Simulation summary

According to r²SCAN, Ni₅Pt₃Zr (Imm2) (remark: doubtful) has an energy of mixing from ZrPt8 and ZrNi8 in the I4/mmm structure of -70.09 meV/atom.